Simulation summary

We ran r2SCAN meta-GGA on LaFeAl intermetallic (C2/m, monoclinic) and found that its bulk modulus is 56 GPa.
When ZrGaSn intermetallic (Cmcm, orthorhombic) is calculated with r2SCAN meta-GGA, the bulk modulus is 97 GPa.
We ran r²SCAN+rVV10 on CsPt2Se3 (R-3m) and found that its bulk modulus is 33 GPa.
We ran r2SCAN meta-GGA on LaPdAl intermetallic (P-62m, hexagonal) and found that its bulk modulus is 82 GPa.
We ran r2SCAN meta-GGA on Sr4Mg3Ga intermetallic (P4/mmm, tetragonal) and found that its bulk modulus is 23 GPa.
When SrLaCuSe3 (Cmcm) is calculated with r²SCAN+rVV10, the bulk modulus is 49 GPa.
When CoNi4Zn5 intermetallic (P4/mmm, tetragonal) is calculated with r2SCAN meta-GGA, the bulk modulus is 164 GPa.
We ran r2SCAN meta-GGA on Sr2DyNbO6 (P21/c) and found that its bulk modulus is 150 GPa.
When orthorhombic lithium orthothiostannate is calculated with r2SCAN meta-GGA, the bulk modulus is 33 GPa.
We ran r²SCAN+rVV10 on C5H5N6NaO (P21/c, monoclinic) and found that its bulk modulus is 21 GPa.
When HfCo2Al5 (I4/mmm) is calculated with r2SCAN meta-GGA, the bulk modulus is 137 GPa.
We ran r2SCAN meta-GGA on the silver rhodium sulfide AgRhS2 (R3m, rhombohedral) and found that its bulk modulus is 98 GPa.
We ran r2SCAN meta-GGA on Mn3Zr3S8 (R-3m) and found that its bulk modulus is 78 GPa.
When Ti2VO5(OH) (P21/c, monoclinic) is calculated with r²SCAN+U, the bulk modulus is 170 GPa.
When the barium indium gallium germanide Ba2In4GaGe3 (P-4m2, tetragonal) is calculated with r2SCAN meta-GGA, the bulk modulus is 47 GPa.
When C4H16Mn2N2O14P2 (P21/c, monoclinic) is calculated with r²SCAN+U+rVV10, the bulk modulus is 36 GPa.
We ran r2SCAN meta-GGA on ordered ZrAs0.5P0.5 (P63/mmc, hexagonal) and found that its bulk modulus is 135 GPa.
We ran r2SCAN meta-GGA on HoNi2Si2 (I4/mmm) and found that its bulk modulus is 150 GPa.
When Sc5Co2In4 intermetallic (Pbam, orthorhombic) is calculated with r2SCAN meta-GGA, the bulk modulus is 82 GPa.
We ran r2SCAN meta-GGA on disodium phosphate (P21/c, monoclinic) and found that its bulk modulus is 49 GPa.
We ran r2SCAN meta-GGA on the barium silver oxide Ba6Ag2O (P21/c, monoclinic) and found that its bulk modulus is 17 GPa.
We ran r2SCAN meta-GGA on Ni5Pt4 intermetallic (I4/mmm, tetragonal) and found that its bulk modulus is 221 GPa.
When YMn2BC (Cm, monoclinic) is calculated with r2SCAN meta-GGA, the bulk modulus is 138 GPa.
We ran r²SCAN+rVV10 on C20H31N8O11V3Zn2 (P1, triclinic) and found that its bulk modulus is 20 GPa.